{"formula": "α-Al2O3", "sg": "R-3c", "case": "substitutional Ge impurity at the Al site, charge -2, spin 1/2, about C3 symmetry, nucleus: Al with 6 O at 1.84 to 2.00 Å, 4.52 Å from the atom with the most spin, mean of 3 alike", "xc": "DD-PBE0 on HSE06 geometries", "remark": "this charge is never the stable one", "quadrupole coupling eQVzz/h of ²⁷Al [MHz]": 2.49, "net spin on the atom (in its Voronoi cell) [electrons]": 0.002}